Calculated properties

ωB97M-V//ωB97X-D3(BJ) gives the gas-phase dissociation SeH(hmds) → SeH + hmds (hmds: bis(trimethylsilyl)amido) (remark: not checked against measurements) a bond dissociation energy at 0 K of 2.52 eV.
B2GP-PLYP-D3(BJ)//ωB97X-D3(BJ) gives the gas-phase dissociation LaEt2(NH2) → LaEt2 + NH2 (remark: not checked against measurements) a bond dissociation energy at 0 K of 4.06 eV.
CCSD(T)//ωB97X-D3(BJ) gives the gas-phase dissociation BMe2(StBu) → BMe2 + StBu (remark: not checked against measurements) a bond dissociation energy at 0 K of 4.53 eV.
PBE0-D3(BJ)//ωB97X-D3(BJ) gives the gas-phase dissociation Co(iPr-amd)2 → Co(iPr-amd) + iPr-amd (iPr-amd: N,N'-diisopropylacetamidinato) (remark: not checked against measurements) a bond dissociation energy at 0 K of 4.23 eV.
PBE0-D3(BJ)//ωB97X-D3(BJ) predicts that gas-phase Mn(NH2)(CO)3 fragmentation yielding Mn(CO)3 and NH2 (remark: not checked against measurements; the double hybrid and the other functionals disagree) has a bond dissociation energy at 0 K of 3.04 eV.
PBE0-D3(BJ)//ωB97X-D3(BJ) gives the gas-phase dissociation MgPhCl → MgCl + Ph (remark: not checked against measurements) a bond dissociation energy at 0 K of 2.90 eV.
r²SCAN-D4//ωB97X-D3(BJ) predicts that the gas-phase dissociation S(OH)(OtBu) → S(OH) + OtBu (remark: not checked against measurements) has a bond dissociation energy at 0 K of 2.64 eV.
PBE0-D3(BJ)//ωB97X-D3(BJ) predicts that the gas-phase dissociation Pt(OH)(hfac) → Pt(hfac) + OH (hfac: hexafluoroacetylacetonato) (remark: not checked against measurements) has a bond dissociation energy at 0 K of 3.43 eV.
r²SCAN-D4//ωB97X-D3(BJ) gives gas-phase loss of pyridine from NbF5(py) (py: pyridine) (remark: not checked against measurements) a bond dissociation energy at 0 K of 1.28 eV.
ωB97M-V//ωB97X-D3(BJ) predicts that the gas-phase dissociation LaCl2(NiPr2) → LaCl(NiPr2) + Cl (remark: not checked against measurements) has a bond dissociation energy at 0 K of 5.47 eV.
B2GP-PLYP-D3(BJ)//ωB97X-D3(BJ) gives the gas-phase dissociation LaEt3 → LaEt2 + C2H5 (remark: not checked against measurements) a bond dissociation energy at 0 K of 2.68 eV.
PBE0-D3(BJ)//ωB97X-D3(BJ) predicts that the gas-phase dissociation Ge(hmds)(OH) → Ge(hmds) + OH (hmds: bis(trimethylsilyl)amido) (remark: not checked against measurements) has a bond dissociation energy at 0 K of 4.22 eV.